Computed values

Q: What does rev-vdW-DF2 give for HCOOH* → COOH* + H* on Ru(0001) precovered with 2.9 PF3/nm² (periodic surface cell of 1.02 square nanometres) (remark: this method missed its lab check on clean surfaces' barriers; any barrier to entering the layer is left out)?
A: The apparent activation energy relative to the gas-phase reactant is -0.60 eV.